Q: What does RPBE on r2SCAN+rVV10 geometries give for a parallel-plate capacitor of wurtzite-type Al₀.₆₇Sc₀.₃₃N(0001) with both Al(001) plates grounded (8 cation planes thick, ordered alloy with zigzag chains of the rarer cation, fcc Al strained to fit the film, abrupt single-domain model) (remark: the same calculation in HSE06 missed its lab check; an electrode reconstructed)?
A: The electron barrier (interface that the polarization points away from) is 0.48 eV, the electron barrier (interface that the polarization points toward) is 1.06 eV, the hole barrier (interface that the polarization points away from) is 2.55 eV and the hole barrier (interface that the polarization points toward) is 1.97 eV.